DFT results

formula, space group, system, theory, remark, result, observed
Al3Rh2Hf3, "P-62m, No. 189", "neutral hafnium-on-rhodium antisite (Hf_{Rh}), 24-atom simulation cell", rMS-RPBEl, -, electronic DOS in a window of about ±0.4 eV centered on the Fermi energy 0.559 states/eV per atom, -
Al6Mn2YLa, "Fm-3m, No. 225", -, GGA-PBEsol, -, electronic DOS in a window of about ±0.4 eV centered on the Fermi energy 0.387 states/eV per atom; isotropic shear modulus μ (Hill approximation) 53.03 GPa; VRH Young's modulus 133.7 GPa; highest zone-center phonon frequency of the computed cell 513.4 1/cm; enthalpy of mixing ΔH_mix from the Pm-3m end members LaMnAl3 and YMnAl3 2.569 meV per atom; νH 0.260, -
MgLa2CBi, "P4/mmm, No. 123", -, r²SCAN+SOC, -, electronic DOS in a window of about ±0.4 eV centered on the Fermi energy 0.429 states/eV per atom, -
W5Ti2, "Fmmm, No. 69", "titanium-site zirconium (Zr_{Ti}), x_Zr = 25%", r²SCAN, -, electronic DOS in a window of about ±0.4 eV centered on the Fermi energy 0.767 states/eV per atom, -
Au6NiMg, "P4/mmm, No. 123", "nickel-site silver (Ag_{Ni}), site fraction 1/4", GGA-PBEsol, -, electronic DOS in a window of about ±0.4 eV centered on the Fermi energy 0.439 states/eV per atom, -
La2Rh3ZnP4, P-4m2, -, GGA-PBEsol, -, electronic DOS in a window of about ±0.4 eV centered on the Fermi energy 0.372 states/eV per atom, -
Bi2RuNaO6, "R3, No. 146", "oxygen-site selenium (Se_{O}) (3-fold site), site fraction 1/18", AM05, -, electronic DOS in a window of about ±0.4 eV centered on the Fermi energy 0.489 states/eV per atom, -
Al5Cu2Ag, "Cm, No. 8", "aluminum-site germanium (Ge_{Al}) (next to 3 Ag, 5 Al and 5 Cu), site fraction 1/15", BEEF-vdW, -, electronic DOS in a window of about ±0.4 eV centered on the Fermi energy 0.295 states/eV per atom, -
TiHfSe3Te, "P2_1/m, No. 11", "titanium-site bismuth (Bi_{Ti}), site fraction 1/4", r²SCAN+rVV10, "doubtful: the average over energy may be far from the value at the Fermi level itself, and can even change the other way", electronic DOS in a window of about ±0.4 eV centered on the Fermi energy 0.276 states/eV per atom, -
MnNb5, "P4/mmm, No. 123", -, HSE, -, electronic DOS in a window of about ±0.4 eV centered on the Fermi energy 0.798 states/eV per atom, -
InAu14Pd, "Amm2, No. 38", "neutral gold vacancy (V_{Au}) (site 4 of 7), 32-atom simulation cell", optPBE-vdW, -, electronic DOS in a window of about ±0.4 eV centered on the Fermi energy 0.291 states/eV per atom, -
rock-salt NbC, -, "niobium-site lead (Pb_{Nb}), site fraction 1/16", HSE, -, electronic DOS in a window of about ±0.4 eV centered on the Fermi energy 0.293 states/eV per atom, -
Ti3S4Te2, "C2/m, No. 12", -, M06-SX, -, electronic DOS in a window of about ±0.4 eV centered on the Fermi energy 0.101 states/eV per atom, -
GaMnGe, "P4/nmm, No. 129", -, TASK, -, electronic DOS in a window of about ±0.4 eV centered on the Fermi energy 0.373 states/eV per atom; spin polarization near EF -23.89 %; largest atomic spin magnetic moment 3.273 μ_B, "ordered moment = 1.66 μB (Cu2Sb type, for Mn, M(I) site)"
ordered CdS0.5Se0.5, "Pmmn, No. 59", "neutral sulfur-on-selenium antisite (S_{Se}), 32-atom simulation cell", GGA-PBEsol, -, electronic DOS in a window of about ±0.4 eV centered on the Fermi energy 0.273 states/eV per atom, -
NbSn2S4Se2, C2/m, "neutral S vacancy (next to 3 Sn), 27-atom cell", rVV10, -, electronic DOS in a window of about ±0.4 eV centered on the Fermi energy 0.289 states/eV per atom, -